AlNi (space group Pm-3m, cubic), carbon interstitial defect by RPBE (remark: not checked against measurements) => E_f − E_f,min for C sites, Ni-rich limit bounded by zero native defect formation energy 0.17 eV, E_f − E_f,min for C sites, Al-rich limit bounded by zero native defect formation energy 0.31 eV, formation energy above that of the most favorable C site, for chemical potentials at the middle of their allowed range 0.00 eV
reaction SnHF2⁺(g) → SnHF⁺(g) + F(g) by ωB97M-V//ωB97X-D3(BJ) (remark: not checked against measurements) => dissociation energy D_0 3.93 eV
Ge, substitutional hydrogen, charge state -3, H relaxed off-center, resembling an interstitial–vacancy pair by PBEsol (partly with r2SCAN force constants) + T-matrix (remark: not checked against measurements; rough, as its electronic state depends on the k-points; the host's gap nearly or wholly closes in this functional; rough, as an atom is too loosely held to be harmonic; sensitive to a small gap between the defect's levels) => resonance frequency for phonon scattering 1.1 THz
anatase-type TiO2 containing 1 oxygen vacancy and 1 Ti-site Zn for every 12 formula units, lowest-energy configuration found, zero stress, space group Cm, ideal anatase axes with a ≤ b by DFT (LDA) (remark: the same calculation in PBEsol on the r2SCAN+rVV10 structure missed its lab check) => ion-clamped dielectric constant in the a direction 6.41, b-axis optical permittivity 5.91, high-frequency dielectric constant along c 5.92
amorphous oxide with a metal composition of In:Ga:Zn = 2:3:1, O vacancy (charge +1; the missing O was bonded to 2 Ga and 1 Zn; nearest metals Ga at 1.8 Å, Zn at 2.0 Å, In at 2.5 Å, Ga at 3.0 Å and Zn at 3.2 Å) by LAK on r2SCAN geometries (remark: not checked against measurements; a learned potential made the glass; it may ionize in a larger cell; this form is never the stable one in HSE06) => overall ESR hyperfine broadening from In, Ga and H nuclei (standard deviation σ) 91.2 mT, square root of the second central moment of the full EPR spectrum due to In, Ga and H hyperfine interactions without the nucleus contributing most 27.0 mT, spin delocalization (participation ratio, fraction of the ~170-atom cell) 0.038
hcp Mg (space group P63/mmc) by DFT-r2SCAN (remark: not checked against measurements) => open Fermi surface sheets as a percentage of total Fermi surface area 50 %, closed electron pocket share of the Fermi surface area 50 %
gas-phase reaction AsCl2(OH) → AsCl2 + OH by CCSD(T)//PBE0-D3(BJ) (remark: not checked against measurements) => reaction enthalpy for bond cleavage at 298 K 350.7 kJ mol⁻¹
Ru, substitutional silver by DFT-r2SCAN (remark: the same calculation in PBEsol missed its lab check) => lowest eigenvalue of the elastic dipole tensor (positive for lattice expansion) 5.5 eV, intermediate eigenvalue of the elastic dipole tensor (positive for lattice expansion) 5.5 eV, largest eigenvalue of the defect force-dipole tensor (positive when the defect expands the lattice) 8.2 eV
a-In-Ga-O (cation ratio In:Ga = 3:1), O atom (bonded to 4 In at 2.11 to 2.26 Å), quenched, defect-free, sample ID 1 by DFT-r2SCAN (remark: such values missed their lab check; a learned potential made the glass) => C_Q (e²qQ/h) of ¹⁷O -2.80 MHz, asymmetry ηQ of the quadrupole coupling tensor 0.84
TiN/o-Hf0.5Zr0.5O2/TiN stack in short circuit ((001)-oriented Pca2_1 film, Ti-terminated (111) electrodes), 8 cation planes thick, ordered alloy, rock-salt TiN strained to fit the film, abrupt single-domain model, polarization counted from cubic fluorite, with 1/2 O added for each outermost cation at its top interface, at the bottom electrode by PBEsol on r2SCAN+rVV10 geometries (remark: the same calculation in r2SCAN+rVV10 missed its lab check; includes any change in the interface's bonding) => electron barrier with polarization pointing away from the electrode minus that with it pointing toward the electrode 0.28 eV
SiMe2(NMe2)2 adsorbed on hydroxylated monoclinic HfO2(-111), with 2.3 terminal OH and 2.3 bridging OH per nm², non-dissociative adsorption, θ = 0.76 nm⁻² by r2SCAN+rVV10 => min. d(N–Hf), adsorbate N to surface Hf 2.63 angstrom, closest H···N hydrogen-bonding contact, surface O-H as donor 2.07 angstrom, largest change in silicon-nitrogen bond length on adsorption 0.091 angstrom, largest change in carbon-nitrogen bond length on adsorption 0.046 angstrom, largest change in carbon-hydrogen bond length on adsorption -0.012 angstrom
anatase polymorph of TiO2 with 2 O-site vacancies and substitution of 4 Ti by Sc per 8 formula units, lowest in energy of the arrangements tried, relaxed to σij = 0, C2/m space group by r2SCAN+rVV10 (remark: not checked against measurements; the anatase cell is partly reconstructed) => effective coordination number (ECoN) of Ti 4.2, max. Ti displacement from ideal site 0.24 angstrom, max. O displacement from ideal site 1.23 angstrom